Simulation summary

According to r2SCAN, PtSeCl (P42/mmc) has a small-sphere absorption in water over the 400–700 nm range of 24 μm²/μm³ and a small-sphere absorption in water over the 700–1350 nm range of 0.41 μm²/μm³.